According to r²SCAN, Si4GeC3 (P-43m) (remark: doubtful: it includes the strain energy of another functional's geometry) has a mixing enthalpy with respect to F-43m SiGe and F-43m SiC of 428.0 meV per atom. According to GGA-PBE, Si2GeC (P-4m2) (remark: doubtful: it includes the strain energy of another functional's geometry) has a mixing enthalpy with respect to F-43m SiGe and F-43m SiC of 429.1 meV per atom.